Simulation summary

When tetragonal distrontium iridium tetroxide in I4/mmm is calculated with r2SCAN, the intraband plasma frequency is 2.67 eV, the root mean square (RMS) electron velocity on the Fermi surface is 3.52 ×10⁵ m/s, the ρ$_{0}$ × λ is 26.0 ×10⁻¹⁶ Ω m², the smallest principal plasma frequency is 0.20 eV, the ω$_{p}$,max is 3.27 eV and the resistivity scaling figure of merit ρλ for the best axis is 17.4 ×10⁻¹⁶ Ω m². When hexagonal Zr$_{5}$Pb$_{3}$P in P6$_{3}$/mcm is calculated with r2SCAN, the formation energy is -0.72 eV per atom. When triclinic RbSb$_{2}$Te$_{4}$ in P$\bar{1}$ is calculated with r2SCAN+rVV10, the distance between the nearest antimony and tellurium atoms is 2.81 Å, the Te–Te nearest-neighbor distance is 2.82 Å and the distance between the nearest rubidium and tellurium atoms is 3.64 Å. When hexagonal Mg$_{4}$IrPtSn$_{2}$ in P$\bar{6}$m2 is calculated with r2SCAN, the average Bader volume per Mg atom is 6.6 Å³, the average Bader volume per Ir atom is 39.3 Å³, the average Bader volume per Pt atom is 37.0 Å³ and the average Bader volume per Sn atom is 26.0 Å³. When cubic Be$_{4}$WO$_{7}$ in F$\bar{4}$3m is calculated with HSE06, the calculated band gap is 4.06 eV. We ran r2SCAN on rhombohedral Sc$_{4}$Rh$_{2}$PtGa in R$\bar{3}$m and found that its main component V$_{zz}$ of the EFG tensor at Rh is -0.75 ×10²¹ V/m², its EFG asymmetry parameter η at the Rh site is 0.00, its main component V$_{zz}$ of the EFG tensor at Ga is 0.41 ×10²¹ V/m², its EFG asymmetry parameter η at the Ga site is 0.00, its modulus of the gallium nuclear quadrupole coupling e²Qq/h is 1.70 MHz and its maximum gallium nuclear quadrupole resonance (NQR) frequency is 0.848 MHz. When CaY3Ni14 in R3m is calculated with r2SCAN, the calcium site moment is -0.04 Bohr magnetons. When triclinic Li$_{4}$MnO$_{4}$ in P$\bar{1}$ is calculated with r2SCAN+U, the convex hull distance ΔE$_{hull}$ is 116 meV per atom and the density is 3.00 g/cm3.